HSE run on CuGa2MnRh2Ti2 (P-4m2), neutral Rh on the Cu site, 32-atom cell finished: electronic density of states near the Fermi level (within about 0.4 eV) = 0.247 states/eV per atom
DFT-LDA run on CuMgNiY (F-43m) finished: electronic density of states near the Fermi level (within about 0.2 eV) = 0.675 states/eV per atom, mean Fermi velocity ⟨vF⟩ = 5.332 10⁵ m/s